DFT results

DFT-r2SCAN predicts that Cd3Se2Te (Cmc21) has a computed largest energy gap near the Fermi level of 1.122 eV and a computed gap between the highest occupied and lowest unoccupied levels of 1.122 eV.